{"compound": "In-Ga-O in the amorphous phase (In:Ga at. ratio 1:1)", "system": "O atom (bonded to 1 In and 2 Ga at 1.87 to 2.06 Å), defect-free, quenched sample 6", "method": "r2SCAN with semicore states", "remark": "such values missed their lab check; a learned potential made the glass", "¹⁷O C_Q [MHz]": 3.84}
{"compound": "In-Ga-O in the amorphous phase (In:Ga at. ratio 1:5)", "system": "O atom (bonded to 3 Ga; 2.36 Å from the defect) at an O vacancy (charge 0; the missing O was bonded to 4 Ga; nearest metals Ga at 1.5 Å, Ga at 2.0 Å, Ga at 2.3 Å, Ga at 2.4 Å and Ga at 3.3 Å)", "method": "HSE06 on r2SCAN geometries", "remark": "such values missed their lab check; a learned potential made the glass", "¹⁷O C_Q [MHz]": 6.44}
{"compound": "In-Ga-O in the amorphous phase (In:Ga at. ratio 2:1)", "system": "O atom (bonded to 3 In and 1 Ga at 2.02 to 2.28 Å), defect-free, quenched sample 7", "method": "r2SCAN with semicore states", "remark": "such values missed their lab check; a learned potential made the glass", "¹⁷O C_Q [MHz]": 1.94}
{"compound": "Ga-Zn-O in the amorphous phase (Ga:Zn at. ratio 1:2)", "system": "O atom (bonded to 1 Ga and 3 Zn at 1.84 to 2.14 Å), defect-free, quenched sample 6", "method": "LAK on r2SCAN geometries", "remark": "such values missed their lab check; a learned potential made the glass", "¹⁷O C_Q [MHz]": 2.27}